Computed values

formula; case; method; remark; result
amorphous oxide of In and Ga in the atomic ratio 2:1; "In atom (neighbours O at 2.24, 2.24, 2.26, 2.28, 2.31 and 2.36 Å; H at 1.91 Å; nearest metal Ga at 3.33 Å; 1.91 Å from the defect) at an O vacancy holding one H (charge +1; as H on metal; the missing O was bonded to 4 In; nearest metals In at 2.0 Å, In at 2.3 Å, In at 2.4 Å, In at 2.5 Å and In at 3.3 Å)"; r²SCAN ΔSCF; "not checked against measurements; a learned potential made the glass; includes a lasting rearrangement of the glass; without the cell's charged background, about 0.2 eV higher per unit of positive charge"; core-level In 3d binding-energy shift (relative to its element's mean in the defect-free film) 0.32 eV
amorphous oxide of In and Zn in the atomic ratio 1:5; "In atom (neighbours O at 2.09, 2.12, 2.16, 2.24, 2.35 and 2.44 Å; nearest metal Zn at 3.07 Å), defect-free, melt-quenched sample 6"; LAK ΔSCF on r²SCAN geometries; "not checked against measurements; a learned potential made the glass"; core-level In 3d binding-energy shift (relative to its element's mean in the defect-free film) -0.01 eV
amorphous In-Ga-Zn-O (In:Ga:Zn = 10:1:1); "In atom (neighbours O at 2.05, 2.05, 2.23, 2.28, 2.38 and 2.40 Å; nearest metal Ga at 3.10 Å), defect-free, melt-quenched sample 7"; HSE06 ΔSCF on r²SCAN geometries; "not checked against measurements; a learned potential made the glass"; core-level In 3d binding-energy shift (relative to its element's mean in the defect-free film) 0.20 eV
amorphous oxide of In and Zn in the atomic ratio 1:3; "In atom (with a share of the trapped electrons; neighbours O at 2.11, 2.31, 2.34 and 2.34 Å; nearest metal Zn at 2.61 Å; 2.2 Å from the defect) at an O vacancy holding one H (charge -1; as H on metal; the missing O was bonded to 1 In and 3 Zn; nearest metals Zn at 1.9 Å, Zn at 2.1 Å, Zn at 2.1 Å, In at 2.2 Å and Zn at 3.1 Å)"; LAK ΔSCF on r²SCAN geometries; "not checked against measurements; a learned potential made the glass; it may ionize in a larger cell; metals trap two of the electrons, and in HSE06 such forms are almost never as stable as charge +1; without the cell's charged background, about 0.2 eV higher per unit of positive charge"; core-level In 3d binding-energy shift (relative to its element's mean in the defect-free film) -0.28 eV
amorphous In-Ga-Zn-O (In:Ga:Zn = 5:1:6); "In atom (with a share of the trapped electrons; neighbours O at 2.17, 2.19, 2.20, 2.27 and 2.38 Å; nearest metal Zn at 2.71 Å; 2.01 Å from the defect) at an O vacancy holding one H (charge -1; as H on metal; the missing O was bonded to 1 In, 1 Ga and 2 Zn; nearest metals Ga at 1.5 Å, Zn at 1.9 Å, In at 2.0 Å, Zn at 2.7 Å and Zn at 2.8 Å)"; HSE06 ΔSCF on r²SCAN geometries; "not checked against measurements; a learned potential made the glass; it may ionize in a larger cell; metals trap two of the electrons, and in HSE06 such forms are almost never as stable as charge +1; without the cell's charged background, about 0.2 eV higher per unit of positive charge"; core-level In 3d binding-energy shift (relative to its element's mean in the defect-free film) -0.19 eV
non-crystalline In2O3; "In atom (neighbours O at 2.08, 2.10, 2.14 and 2.30 Å; H at 1.88 Å; nearest metal In at 3.29 Å; 1.88 Å from the defect) at an O vacancy holding two H (charge +2; as one H on metal and a hydroxyl; the missing O was bonded to 3 In; nearest metals In at 2.2 Å, In at 2.3 Å, In at 2.4 Å, In at 3.2 Å and In at 3.2 Å)"; r²SCAN ΔSCF; "not checked against measurements; a learned potential made the glass; without the cell's charged background, about 0.2 eV higher per unit of positive charge"; core-level In 3d binding-energy shift (relative to its element's mean in the defect-free film) 0.37 eV
amorphous In-Ga-Zn-O (In:Ga:Zn = 3:1:2); "In atom (with a share of the trapped electrons; neighbours O at 2.17, 2.18, 2.19 and 2.20 Å; H at 2.41 Å; nearest metal Ga at 2.71 Å; 2.07 Å from the defect) at an O vacancy with one H 2.3 Å away (charge -1; as H on metal; the missing O was bonded to 3 In and 1 Ga; the metals nearest to the vacant site are Ga at 1.8 Å, In at 2.1 Å, In at 2.3 Å, In at 2.7 Å and Zn at 3.0 Å)"; LAK ΔSCF on r²SCAN geometries; "not checked against measurements; a learned potential made the glass; the structure isn't a minimum in HSE06; it may ionize in a larger cell; metals trap two of the electrons, and in HSE06 such forms are almost never as stable as charge +1; without the cell's charged background, about 0.2 eV higher per unit of positive charge"; core-level In 3d binding-energy shift (relative to its element's mean in the defect-free film) -0.99 eV
low-density amorphous InGaZnO4 (5.53 g/cm³); "In atom (with a share of the trapped electrons; neighbours O at 2.08, 2.26, 2.28, 2.37 and 2.38 Å; nearest metal Ga at 2.72 Å; 1.91 Å from the defect) at an O vacancy (charge 0; the missing O was bonded to 2 In and 2 Ga; nearest metals Ga at 1.8 Å, In at 1.9 Å, Ga at 2.4 Å, In at 2.6 Å and Ga at 3.4 Å)"; r²SCAN ΔSCF; "not checked against measurements; a learned potential made the glass"; core-level In 3d binding-energy shift (relative to its element's mean in the defect-free film) -0.37 eV
amorphous In-Zn oxide (In:Zn = 1:1); "In atom (with a share of the trapped electrons; neighbours O at 2.13, 2.16 and 2.22 Å; nearest metal In at 3.09 Å; 1.66 Å from the defect) at an O vacancy (charge 0; the missing O was bonded to 2 In and 2 Zn; nearest metals In at 1.7 Å, In at 2.0 Å, Zn at 2.1 Å, Zn at 2.5 Å and In at 3.6 Å)"; r²SCAN ΔSCF; "not checked against measurements; a learned potential made the glass"; core-level In 3d binding-energy shift (relative to its element's mean in the defect-free film) -0.22 eV
amorphous In-Ga-Zn oxide (In:Ga:Zn = 3:1:1); "In atom (neighbours O at 2.03, 2.24, 2.28, 2.33 and 2.33 Å; H at 1.86 Å; nearest metal Ga at 3.15 Å; 1.86 Å from the defect) at interstitial H (charge -1; as H on metal; nearest metals In at 1.9 Å, In at 1.9 Å, Ga at 3.2 Å, Ga at 3.3 Å and Ga at 3.3 Å)"; HSE06 ΔSCF on r²SCAN geometries; "not checked against measurements; a learned potential made the glass; usually not the lowest form at this charge; without the cell's charged background, about 0.2 eV higher per unit of positive charge"; core-level In 3d binding-energy shift (relative to its element's mean in the defect-free film) 0.01 eV
amorphous In-Ga-Zn oxide (In:Ga:Zn = 2:3:1); "In atom (neighbours O at 2.05, 2.06, 2.14, 2.24, 2.48 and 2.55 Å; nearest metal Ga at 3.05 Å; 2.73 Å from the defect) at interstitial H (charge +1; as a hydroxyl; nearest metals Zn at 2.3 Å, Ga at 2.6 Å, In at 2.6 Å, In at 2.7 Å and Ga at 2.9 Å)"; LAK ΔSCF on r²SCAN geometries; "not checked against measurements; a learned potential made the glass; without the cell's charged background, about 0.2 eV higher per unit of positive charge"; core-level In 3d binding-energy shift (relative to its element's mean in the defect-free film) 0.21 eV
amorphous oxide of In and Zn in the atomic ratio 2:1; "In atom (neighbours O at 2.11, 2.11, 2.18, 2.19 and 2.32 Å; H at 1.97 Å; nearest metal In at 3.22 Å; 1.97 Å from the defect) at an O vacancy holding one H (charge -1; as H on metal; the missing O was bonded to 3 In; nearest metals In at 1.7 Å, In at 2.3 Å, In at 2.5 Å, In at 3.0 Å and In at 3.0 Å)"; r²SCAN ΔSCF; "not checked against measurements; a learned potential made the glass; the structure isn't a minimum in HSE06; it may ionize in a larger cell; metals trap two of the electrons, and in HSE06 such forms are almost never as stable as charge +1; without the cell's charged background, about 0.2 eV higher per unit of positive charge"; core-level In 3d binding-energy shift (relative to its element's mean in the defect-free film) 0.07 eV
a-HfO2 on a-In2O3; "In atom (bonded to 4 O at 2.04 to 2.12 Å and 1 F at 2.21 Å; bonded to the added F; 0.7 Å into the amorphous HfO2 from the interface) at an O vacancy with added F (charge +1; 2.3 Å into the amorphous HfO2 from the interface) in a stack"; PBEsol ΔSCF on HSE06 geometries; "atoms' shifts narrowly missed their lab check; one small model of the interface; includes this model's interface dipole"; "core-level In 3d binding-energy shift (relative to the mean line inside the amorphous In2O3 without the defect) 0.39 eV; initial-state part of the In 3d shift (relative to the mean line inside the amorphous In2O3 without the defect) 0.32 eV; final-state (screening) part of the In 3d shift (relative to the mean line inside the amorphous In2O3 without the defect) 0.07 eV"
amorphous In-Ga oxide (In:Ga = 1:5); "In atom (neighbours O at 2.07, 2.10, 2.12, 2.20, 2.39 and 2.44 Å; nearest metal Ga at 2.98 Å), defect-free, quenched sample 5"; r²SCAN ΔSCF; "not checked against measurements; a learned potential made the glass"; core-level In 3d binding-energy shift (relative to its element's mean in the defect-free film) 0.06 eV
amorphous In-Ga-Zn oxide (In:Ga:Zn = 2:1:3); "In atom (with a share of the trapped electrons; neighbours O at 2.11, 2.19, 2.26 and 2.57 Å; nearest metal Zn at 2.57 Å; 1.8 Å from the defect) at an O vacancy holding one H (charge -1; as H on metal; the missing O was bonded to 1 In and 2 Zn; nearest metals Zn at 1.2 Å, In at 1.8 Å, Zn at 2.0 Å, Zn at 3.2 Å and Zn at 3.3 Å)"; r²SCAN ΔSCF; "not checked against measurements; a learned potential made the glass; it may ionize in a larger cell; metals trap two of the electrons, and in HSE06 such forms are almost never as stable as charge +1; without the cell's charged background, about 0.2 eV higher per unit of positive charge"; core-level In 3d binding-energy shift (relative to its element's mean in the defect-free film) -0.59 eV
amorphous In-Ga-Zn-O (In:Ga:Zn = 4:1:1); "In atom (neighbours O at 2.13, 2.15, 2.16, 2.16 and 2.22 Å; H at 2.01 Å; nearest metal In at 3.19 Å; 2.01 Å from the defect) at an O vacancy holding one H (charge -1; as H on metal; the missing O was bonded to 3 In; nearest metals In at 2.0 Å, In at 2.1 Å, In at 2.3 Å, In at 3.1 Å and In at 3.3 Å)"; r²SCAN ΔSCF; "not checked against measurements; a learned potential made the glass; metals trap two of the electrons, and in HSE06 such forms are almost never as stable as charge +1; includes a lasting rearrangement of the glass; without the cell's charged background, about 0.2 eV higher per unit of positive charge"; core-level In 3d binding-energy shift (relative to its element's mean in the defect-free film) -0.04 eV